DFT results

compound & system & functional & remark & zero-point energy correction to the reaction energy, from separated reactants to product [eV] \\
\hline
dimer-reconstructed Si(100)-(2×1) surface with each dimer atom capped by one H & etch step (*Si)2(*SiH)SiCl + Cl(g) → (*Si)(*SiH)SiCl2 + *Si• (Cl• breaking the Si-Si back bond), lateral cell area of 1.18 nm² & r²SCAN+rVV10 & without the halogen atom's spin-orbit coupling & 0.02 \\